r²SCAN+rVV10 run on amorphous InGaZnO4 film surface with an areal OH density of 6.9/nm², aniline adsorbed, lateral cell area: 1.16 nm² (remark: one patch of a glass that a learned potential made; the slab has a lower form) finished: shortest adsorbate–surface N–Ga distance (N of the adsorbate, Ga of the surface) = 2.26 Å, shortest adsorbate–surface H–O distance (H of the adsorbate, O of the surface) = 1.95 Å, q_Bader of the adsorbed molecule = 0.09 e